First-principles data

r2SCAN meta-GGA predicts that rhombohedral Al3GaSbAs3 in R3m has a mean electron effective mass of 0.15 m_e.
M11-L gives monoclinic Ge2Mg2SeS2Te in Cm a mean electron effective mass of 0.51 m_e.
TPSS gives rhombohedral Mg2HfTiO6 in R3 (remark: doubtful) a mean electron effective mass of 4.82 m_e.
r2SCAN+D3(BJ) gives monoclinic In3GaTe2Se2 in Cm (remark: doubtful: the gap is so narrow that the bands may be inverted) a mean electron effective mass of 0.13 m_e.